Simulation summary

* rhombohedral BiAlO₃(0001) surface: r²SCAN surface energy γ 1.1 J m-2
* NaYSiO4 (Pnma), (120) surface: r²SCAN surface energy γ 1.1 J m-2